Formula, Symmetry, System, Theory, Remark, Result
orthorhombic PrNiGe3, "Cmmm, no. 65", (131) face, RPBE, -, adsorption energy of C by RPBE 3.31 eV
tetragonal La4Zn2O, "I4/mmm, no. 139", (001) face, RPBE, -, adsorption energy of C by RPBE 2.67 eV
monoclinic Ni5P, "C2/m, no. 12", (023) face, RPBE, -, adsorption energy of C by RPBE 1.778 eV; adsorption energy of CH3 by RPBE 0.77 eV; adsorption energy of C less that of CH3 by RPBE 1.00 eV
ZnAlAsSe, R3m, (11-20) surface, RPBE, -, adsorption energy of C by RPBE 3.84 eV
monoclinic K3GeTe3, "C2/m, no. 12", (010) face, RPBE, relaxed again to a volume 11% larger than its try's, adsorption energy of C by RPBE 5.02 eV
monoclinic Hf4C3, "C2/c, no. 15", (001) face, RPBE, -, adsorption energy of C by RPBE 0.21 eV
Fe5Co4, I4/mmm, (110) surface, RPBE, -, adsorption energy of C by RPBE 1.571 eV; adsorption energy of CH3 by RPBE 0.65 eV; adsorption energy of C less that of CH3 by RPBE 0.92 eV
cubic SmPd3S4, "Pm-3n, no. 223", (211) face, RPBE, -, adsorption energy of C by RPBE 3.34 eV
Sr4RuO6, R-3c, (11-20) surface, RPBE, -, adsorption energy of C by RPBE 3.76 eV
hexagonal ScPdSn, "P-62c, no. 190", (11-22) face, RPBE, -, adsorption energy of C by RPBE 2.378 eV; adsorption energy of CH3 by RPBE 0.64 eV; adsorption energy of C less that of CH3 by RPBE 1.74 eV
Ga2Ti7O6, C2/m, (20-1) surface, RPBE, -, adsorption energy of C by RPBE 2.18 eV
tetragonal Mn8Co, "I4/mmm, no. 139", "(001) face, slab: large", RPBE, -, adsorption energy of C by RPBE 0.55 eV; adsorption energy of O by RPBE -1.11 eV; adsorption energy of C less that of O by RPBE 1.66 eV
orthorhombic BaIrIn4, "Pmma, no. 51", (001) face, RPBE, -, adsorption energy of C by RPBE 3.15 eV
tetragonal Ag2HgSiTe4, "I-42m, no. 121", (001) face, RPBE, relaxed again to a volume 10% larger than its try's, adsorption energy of C by RPBE 4.52 eV
tetragonal MnRuSn4, "I422, no. 97", (110) face, RPBE, -, adsorption energy of C by RPBE 2.83 eV
cubic Mn3InC, "Pm-3m, no. 221", (100) face, RPBE, -, adsorption energy of C by RPBE 1.29 eV
Cu8Sn, I4/mmm, -, RPBE, relaxed again to a volume 8% larger than its try's, adsorption energy of C by RPBE 2.98 eV
orthorhombic CaZn2AlSi, "Imm2, no. 44", (112) face, RPBE, -, adsorption energy of C by RPBE 3.09 eV
tetragonal CuGa3As2Te2, "P-4m2, no. 115", (001) face, RPBE, -, adsorption energy of C by RPBE 5.16 eV
Hf2ZrFe9, R-3m, "(0001) surface, slab: large", RPBE, -, adsorption energy of C by RPBE 1.34 eV; adsorption energy of O by RPBE -1.68 eV; adsorption energy of C less that of O by RPBE 3.02 eV
Th2Pd, I4/mcm, (211) surface, RPBE, -, adsorption energy of C by RPBE 0.92 eV; adsorption energy of CH3 by RPBE 0.44 eV; adsorption energy of C less that of CH3 by RPBE 0.48 eV
rhombohedral Cd5Te4S, "R3m, no. 160", (11-20) face, RPBE, relaxed again to a volume 9% larger than its try's, adsorption energy of C by RPBE 4.87 eV
orthorhombic SmNiSi3, "Cmmm, no. 65", (131) face, RPBE, -, adsorption energy of C by RPBE 2.95 eV
cubic Hf3TiC4, "Pm-3m, no. 221", (100) face, RPBE, -, adsorption energy of C by RPBE 2.08 eV
hexagonal Nb5N6, "P63/mcm, no. 193", (10-12) face, RPBE, -, adsorption energy of C by RPBE 2.39 eV
rhombohedral Fe3Rh4Si, "R-3m, no. 166", (11-20) face, RPBE, -, adsorption energy of C by RPBE 2.20 eV; adsorption energy of O by RPBE -0.28 eV; adsorption energy of C less that of O by RPBE 2.479 eV